Simulation summary

| formula | symmetry | system | theory | work function [eV] |
|---|---|---|---|---|
| (110)-oriented intermetallic Ag3Al7 surface | C2/m, monoclinic | d_slab = 5.8 Å | vdW-DF-C09 | 3.99 |